Simulation summary

compound & case & theory & remark & result \\
\hline
amorphous In-Ga mixed oxide with a molar In-to-Ga ratio of 1:2 & O atom (bonded to 1 In and 2 Ga; 2.67 Å from the defect) at an O vacancy (charge 0; the missing O was bonded to 3 Ga; nearest metals Ga at 1.4 Å, Ga at 1.6 Å, Ga at 2.3 Å, In at 3.2 Å and In at 3.7 Å) & r²SCAN & such values missed their lab check; a learned potential made the glass; includes a lasting rearrangement of the glass & ¹⁷O C_Q 5.26 MHz; asymmetry η_Q of the quadrupole coupling tensor 0.82 \\
glassy In2O3 & O atom (bonded to 4 In; 3.44 Å from the defect) at interstitial H (charge -1; as a hydroxyl; nearest metals In at 2.6 Å, In at 2.7 Å, In at 2.8 Å, In at 2.8 Å and In at 2.9 Å) & LAK on r2SCAN geometries & such values missed their lab check; a learned potential made the glass; metals trap two of the electrons, and in HSE06 such forms are almost never as stable as charge +1; includes a lasting rearrangement of the glass & ¹⁷O C_Q -3.28 MHz \\
amorphous In-Zn mixed oxide with a molar In-to-Zn ratio of 1:3 & O atom (bonded to 3 In and 1 Zn; 3.76 Å from the defect) at interstitial H (charge -1; as H on metal; nearest metals Zn at 1.7 Å, In at 1.9 Å, Zn at 2.2 Å, In at 2.5 Å and Zn at 2.9 Å) & r²SCAN & such values missed their lab check; a learned potential made the glass; usually not the lowest form at this charge & ¹⁷O C_Q 2.17 MHz; asymmetry η_Q of the quadrupole coupling tensor 0.26 \\
amorphous In-Ga oxide (In:Ga = 1:1) & O atom (bonded to 1 In and 2 Ga; 2.54 Å from the defect) at an O vacancy (charge 0; the missing O was bonded to 3 In and 1 Ga; nearest metals In at 1.7 Å, In at 2.0 Å, In at 2.4 Å, Ga at 2.4 Å and Ga at 3.4 Å) & r²SCAN & such values missed their lab check; a learned potential made the glass & ¹⁷O C_Q 6.32 MHz; asymmetry η_Q of the quadrupole coupling tensor 0.51 \\
amorphous In-Zn mixed oxide with a molar In-to-Zn ratio of 1:5 & O atom (bonded to 4 Zn; 3.93 Å from the defect) at interstitial H (charge -1; as a hydroxyl; nearest metals Zn at 2.4 Å, Zn at 2.4 Å, Zn at 2.4 Å, Zn at 2.6 Å and Zn at 2.7 Å) & LAK on r2SCAN geometries & such values missed their lab check; a learned potential made the glass; metals trap two of the electrons, and in HSE06 such forms are almost never as stable as charge +1; includes a lasting rearrangement of the glass; the sign means little, as η is near 1 & ¹⁷O C_Q 1.37 MHz \\
amorphous In-Ga-Zn oxide (In:Ga:Zn = 3:2:1) & O atom (bonded to 2 In, 1 Ga and 1 Zn; 2.88 Å from the defect) at an O vacancy with one H 2.3 Å away (charge -1; as H on metal; the missing O was bonded to 2 In and 2 Ga; the metals nearest to the vacant site are In at 1.8 Å, Ga at 2.2 Å, In at 2.4 Å, Ga at 2.4 Å and In at 2.8 Å) & LAK on r2SCAN geometries & such values missed their lab check; a learned potential made the glass; metals trap two of the electrons, and in HSE06 such forms are almost never as stable as charge +1 & ¹⁷O C_Q 2.44 MHz \\
amorphous In-Ga-Zn-O (In:Ga:Zn = 1:3:6) & O atom (bonded to 1 Ga and 3 Zn; 3.22 Å from the defect) at an O vacancy (charge +2; the missing O was bonded to 1 Ga and 3 Zn; nearest metals Zn at 2.0 Å, Zn at 2.0 Å, Ga at 2.2 Å, Zn at 2.8 Å and Ga at 3.0 Å) & r²SCAN & such values missed their lab check; a learned potential made the glass; includes a lasting rearrangement of the glass & ¹⁷O C_Q 6.00 MHz; asymmetry η_Q of the quadrupole coupling tensor 0.66 \\
amorphous In-Ga-Zn-O (In:Ga:Zn = 2:3:1) & O atom (bonded to 1 In and 2 Ga at 1.86 to 2.10 Å), pristine, quenched model 3 & LAK on r2SCAN geometries & such values missed their lab check; a learned potential made the glass & ¹⁷O C_Q 3.77 MHz \\
amorphous In-Ga-Zn-O (In:Ga:Zn = 1:4:1) & O atom (bonded to 3 Ga at 1.83 to 1.97 Å) (the lower in coupling of 2 such), pristine, quenched model 7 & LAK on r2SCAN geometries & such values missed their lab check; a learned potential made the glass & ¹⁷O C_Q 3.61 MHz \\
amorphous In-Ga-Zn oxide (In:Ga:Zn = 2:1:2) & O atom (bonded to 3 In and 1 Zn; 3.31 Å from the defect) at an O vacancy (charge +2; the missing O was bonded to 2 In, 1 Ga and 1 Zn; nearest metals Ga at 2.1 Å, Zn at 2.4 Å, In at 2.4 Å, In at 2.7 Å and Ga at 3.0 Å) & HSE06 on r2SCAN geometries & such values missed their lab check; a learned potential made the glass; includes a lasting rearrangement of the glass; the sign means little, as η is near 1 & ¹⁷O C_Q 1.62 MHz \\
amorphous In-Ga oxide (In:Ga = 2:1) & O atom (bonded to 2 In and 1 Ga; 2.94 Å from the defect) at an O vacancy holding one H (charge -1; as H on metal; the missing O was bonded to 4 In; nearest metals In at 2.0 Å, In at 2.2 Å, In at 2.4 Å, In at 2.6 Å and Ga at 3.4 Å) & HSE06 on r2SCAN geometries & such values missed their lab check; a learned potential made the glass; it may ionize in a larger cell; metals trap two of the electrons, and in HSE06 such forms are almost never as stable as charge +1; includes a lasting rearrangement of the glass & ¹⁷O C_Q 4.39 MHz \\
amorphous In-Ga-Zn-O (In:Ga:Zn = 3:1:1) & O atom (bonded to 4 In at 2.11 to 2.61 Å), pristine, quenched model 7 & r2SCAN with semicore states & such values missed their lab check; a learned potential made the glass & ¹⁷O C_Q 3.96 MHz \\
amorphous Ga-Zn mixed oxide with a molar Ga-to-Zn ratio of 1:1 & O atom (bonded to 2 Ga and 1 Zn; 3.41 Å from the defect) at an O vacancy holding two H (charge 0; as two H on metals; the missing O was bonded to 2 Ga and 1 Zn; nearest metals Ga at 1.8 Å, Zn at 2.0 Å, Zn at 3.0 Å, Zn at 3.1 Å and Ga at 3.2 Å) & LAK on r2SCAN geometries & such values missed their lab check; a learned potential made the glass; includes a lasting rearrangement of the glass & ¹⁷O C_Q 3.72 MHz \\
amorphous In-Zn mixed oxide with a molar In-to-Zn ratio of 5:1 & O atom (neighbours In at 2.08 Å (which has 5 O), In at 2.14 Å (5 O), In at 2.17 Å (5 O); 3.99 Å from the defect) at interstitial H (charge -1; as H on metal; nearest metals In at 1.9 Å, In at 2.0 Å, Zn at 2.7 Å, In at 2.9 Å and In at 3.5 Å) & LAK on r2SCAN geometries & such values missed their lab check; a learned potential made the glass; usually not the lowest form at this charge; includes a lasting rearrangement of the glass & ¹⁷O C_Q 5.48 MHz; asymmetry η_Q of the quadrupole coupling tensor 0.49 \\
glassy Ga2O3 & O atom (bonded to 3 Ga at 1.86 to 1.90 Å), pristine, quenched model 6 & r2SCAN with semicore states & such values missed their lab check; a learned potential made the glass & ¹⁷O C_Q 6.32 MHz \\
amorphous Ga-Zn oxide (Ga:Zn = 5:1) & O atom (bonded to 2 Ga and 1 Zn; 3.13 Å from the defect) at an O vacancy (charge 0; the missing O was bonded to 3 Ga; nearest metals Ga at 1.5 Å, Ga at 1.5 Å, Ga at 2.4 Å, Ga at 2.9 Å and Ga at 3.3 Å) & r²SCAN & such values missed their lab check; a learned potential made the glass & ¹⁷O C_Q 6.39 MHz; asymmetry η_Q of the quadrupole coupling tensor 0.70 \\
amorphous In-Ga mixed oxide with a molar In-to-Ga ratio of 1:5 & O atom (bonded to 1 In and 2 Ga; to 2 In and 1 Ga without the defect; 2.33 Å from the defect) at interstitial H (charge -1; as a hydroxyl; nearest metals Ga at 2.2 Å, In at 2.6 Å, Ga at 2.8 Å, Ga at 2.8 Å and Ga at 3.1 Å) & HSE06 on r2SCAN geometries & such values missed their lab check; a learned potential made the glass; metals trap two of the electrons, and in HSE06 such forms are almost never as stable as charge +1; includes a lasting rearrangement of the glass & ¹⁷O C_Q 3.97 MHz \\
amorphous In-Zn mixed oxide with a molar In-to-Zn ratio of 1:2 & O atom (neighbours Zn at 2.00 Å (which has 3 O), Zn at 2.02 Å (4 O), In at 2.11 Å (4 O), In at 2.31 Å (6 O); 2.66 Å from the defect) at an O vacancy (charge 0; the missing O was bonded to 2 In and 2 Zn; nearest metals In at 1.8 Å, Zn at 1.8 Å, Zn at 2.5 Å, In at 2.7 Å and Zn at 3.1 Å) & HSE06 on r2SCAN geometries & such values missed their lab check; a learned potential made the glass & ¹⁷O C_Q -1.88 MHz; asymmetry η_Q of the quadrupole coupling tensor 0.40 \\
amorphous In-Ga-Zn-O (In:Ga:Zn = 2:1:3) & O atom (bonded to 1 In, 1 Ga and 2 Zn; 3.21 Å from the defect) at interstitial H (charge +1; as a hydroxyl; nearest metals Zn at 2.4 Å, Zn at 2.5 Å, In at 2.5 Å, Ga at 2.7 Å and In at 2.7 Å) & HSE06 on r2SCAN geometries & such values missed their lab check; a learned potential made the glass; includes a lasting rearrangement of the glass & ¹⁷O C_Q 1.67 MHz \\
amorphous In-Ga-Zn-O (In:Ga:Zn = 1:2:1) & O atom (bonded to 2 Ga and 2 Zn; 2.80 Å from the defect) at an O vacancy holding two H (charge 0; as two H on metals; the missing O was bonded to 2 Ga and 1 Zn; nearest metals Ga at 1.7 Å, Zn at 2.6 Å, Ga at 2.6 Å, Ga at 3.1 Å and Ga at 3.1 Å) & LAK on r2SCAN geometries & such values missed their lab check; a learned potential made the glass; includes a lasting rearrangement of the glass & ¹⁷O C_Q 1.00 MHz \\
amorphous Ga-Zn mixed oxide with a molar Ga-to-Zn ratio of 1:2 & O atom (bonded to 2 Ga and 1 Zn; to 2 Ga and 2 Zn without the defect; 1.22 Å from the defect) at an O vacancy with one H 2.1 Å away (charge +1; as H on metal; the missing O was bonded to 3 Ga; the metals nearest to the vacant site are Ga at 1.9 Å, Ga at 2.2 Å, Ga at 2.4 Å, Zn at 2.6 Å and Zn at 2.7 Å) & r²SCAN & such values missed their lab check; a learned potential made the glass & ¹⁷O C_Q 4.86 MHz; asymmetry η_Q of the quadrupole coupling tensor 0.60 \\
amorphous In-Ga-Zn oxide (In:Ga:Zn = 2:1:1) & O atom (bonded to 2 In and 1 Ga; 3.75 Å from the defect) at an O vacancy holding one H (charge -1; as H on metal; the missing O was bonded to 2 In and 1 Ga; nearest metals In at 2.0 Å, In at 2.1 Å, Ga at 2.1 Å, Zn at 2.7 Å and Zn at 3.2 Å) & HSE06 on r2SCAN geometries & such values missed their lab check; a learned potential made the glass; it may ionize in a larger cell; metals trap two of the electrons, and in HSE06 such forms are almost never as stable as charge +1 & ¹⁷O C_Q 5.35 MHz \\
amorphous In-Ga-Zn-O (In:Ga:Zn = 1:1:2) & O atom (bonded to 2 In, 1 Ga and 1 Zn; 3.38 Å from the defect) at interstitial H (charge +1; as a hydroxyl; nearest metals Ga at 2.4 Å, Zn at 2.5 Å, Ga at 2.7 Å, Zn at 2.8 Å and In at 2.9 Å) & r²SCAN & such values missed their lab check; a learned potential made the glass & ¹⁷O C_Q -2.87 MHz; asymmetry η_Q of the quadrupole coupling tensor 0.46 \\
amorphous In-Ga-Zn-O (In:Ga:Zn = 10:1:1) & O atom (bonded to 3 In; 3.18 Å from the defect) at interstitial H (charge +1; as a hydroxyl; nearest metals Zn at 2.5 Å, In at 2.7 Å, In at 2.8 Å, In at 2.8 Å and In at 3.4 Å) & r²SCAN & such values missed their lab check; a learned potential made the glass & ¹⁷O C_Q 4.60 MHz; asymmetry η_Q of the quadrupole coupling tensor 0.88 \\